DFT results

When PtZn3 in I4/mmm is calculated with r²SCAN, the median phonon energy weighted by contribution to the resistivity at 77 K is 8.8 meV.

We ran r²SCAN on antiperovskite La3AlN in Pm-3m and found that its median phonon energy weighted by contribution to the resistivity at 77 K is 11 meV.

We ran PBEsol+SOC on SrPt5 in P6/mmm and found that its median phonon energy weighted by contribution to the resistivity at 77 K is 9.4 meV.

When BaPtSn in P213 is calculated with PBEsol+SOC, the median phonon energy weighted by contribution to the resistivity at 77 K is 7.4 meV.

When the Sr-Cu-Sn compound SrCuSn₂ in Cmcm is calculated with r²SCAN, the median phonon energy weighted by contribution to the resistivity at 77 K is 8.0 meV.

We ran r²SCAN on the Dy-Rh-In compound DyRhIn₅ in P4/mmm and found that its median phonon energy weighted by contribution to the resistivity at 77 K is 11 meV.

We ran r²SCAN on La2YO3 in P-3m1 and found that its median phonon energy weighted by contribution to the resistivity at 77 K is 13 meV.

We ran PBEsol+SOC on the Ag-Au compound Ag₂Au₃ in I4/mmm and found that its median phonon energy weighted by contribution to the resistivity at 77 K is 9.8 meV.

We ran r²SCAN on the Ba-Pd-Zn compound Ba₄PdZn₃ in Pmm2 and found that its median phonon energy weighted by contribution to the resistivity at 77 K is 5.5 meV.

We ran r²SCAN on the Sm-Pd-Cd compound Sm₂Pd₂Cd in P4/mbm and found that its median phonon energy weighted by contribution to the resistivity at 77 K is 9.0 meV.

We ran r²SCAN on Sc₅AsS₅ in C2/m and found that its median phonon energy weighted by contribution to the resistivity at 77 K is 22 meV.

When D019 Ti3Ga in P63/mmc is calculated with r²SCAN, the median phonon energy weighted by contribution to the resistivity at 77 K is 20 meV.

When the La-Ru-Zn compound La₂Ru₂Zn₃ in C2/m is calculated with r²SCAN, the median phonon energy weighted by contribution to the resistivity at 77 K is 8.6 meV.

We ran r²SCAN on Ti3VC4 in Cmmm and found that its median phonon energy weighted by contribution to the resistivity at 77 K is 22 meV.

When Sr2Ir in Fm-3m is calculated with r²SCAN, the median phonon energy weighted by contribution to the resistivity at 77 K is 6.9 meV.

We ran r²SCAN on MoP2 in Cmc21 and found that its median phonon energy weighted by contribution to the resistivity at 77 K is 24 meV.

When Bi4InSe7 in P-3m1 is calculated with PBEsol+SOC, the median phonon energy weighted by contribution to the resistivity at 77 K is 6.7 meV.

When the Tm-Tl compound TmTl₃ in Pm3̄m is calculated with r²SCAN, the median phonon energy weighted by contribution to the resistivity at 77 K is 6.5 meV.

When B2 IrAl in Pm-3m is calculated with PBEsol+SOC, the median phonon energy weighted by contribution to the resistivity at 77 K is 14 meV.

We ran PBEsol+SOC on PtSbSe in P2₁3 and found that its median phonon energy weighted by contribution to the resistivity at 77 K is 9.4 meV.

When the Ru-Sn compound RuSn₂ in I4/mcm is calculated with r²SCAN, the median phonon energy weighted by contribution to the resistivity at 77 K is 9.4 meV.

When the Ni-Zr-Sn compound Ni₂ZrSn in Fm3̄m is calculated with PBEsol+SOC, the median phonon energy weighted by contribution to the resistivity at 77 K is 7.2 meV.

When C11b TaNi₂ is calculated with r²SCAN, the median phonon energy weighted by contribution to the resistivity at 77 K is 15 meV.

When Cu3Au-type ScIr₃ is calculated with PBEsol+SOC, the median phonon energy weighted by contribution to the resistivity at 77 K is 14 meV.

When CsCl-type YTl is calculated with PBEsol+SOC, the median phonon energy weighted by contribution to the resistivity at 77 K is 6.8 meV.

When niobium nickel phosphide (Nb₅Ni₄P₄) in I4/m is calculated with r²SCAN, the median phonon energy weighted by contribution to the resistivity at 77 K is 20 meV.

We ran PBEsol+SOC on titanium tantalum carbide (Ti₃TaC₄) in Pm3̄m and found that its median phonon energy weighted by contribution to the resistivity at 77 K is 20 meV.

We ran r²SCAN on ZrGa in I41/amd and found that its median phonon energy weighted by contribution to the resistivity at 77 K is 15 meV.

We ran r²SCAN on the Y-Ag-In compound YAg₂In in Fm3̄m and found that its median phonon energy weighted by contribution to the resistivity at 77 K is 6.1 meV.

When magnesium rhodium silicide (Mg₃Rh₄Si) in I4/mmm is calculated with r²SCAN, the median phonon energy weighted by contribution to the resistivity at 77 K is 16 meV.

When calcium nickel germanide (CaNiGe₂) in Cmcm is calculated with r²SCAN, the median phonon energy weighted by contribution to the resistivity at 77 K is 11 meV.

When the La-Ag compound LaAg₂ in Imma is calculated with r²SCAN, the median phonon energy weighted by contribution to the resistivity at 77 K is 7.5 meV.